## SrPdSb in P-6m2
PBEsol results
calculated bandgap energy: 0.0 eV

## Hf2MoPd in Fm-3m
PBEsol results
mean density of states in a window of roughly ±0.2 eV centred on EF: 0.401 states/eV per atom
average band velocity magnitude at EF: 4.501 10⁵ m/s
modulus of rigidity (Hill average): 77.14 GPa
Hill Young's modulus EH: 202.0 GPa
elastic constant C11: 285.1 GPa
elastic constant C12: 122.3 GPa